Compound  System  Functional  Remark  Core-level Hf 4f7/2 binding-energy shift (relative to Hf bonded to 4 N in gaseous Hf(NMe2)4) [eV]
bare, unpassivated (-111) surface of the monoclinic polymorph of HfO2  Hf atom (bonded to 4 N, and to 2 O of the surface) of intact adsorbed Hf(NMe2)4, adsorbate coverage of 0.76 per nm²  PBEsol ΔSCF on r2SCAN+rVV10 geometries  not checked against measurements; less sure for a transition metal in a compound  0.37